At the PET-MAD-S 1.6 (machine-learned potential) level, cubic Hf2ZrN4 (space group Fd-3m) shows a formation energy of -1.92 eV per atom.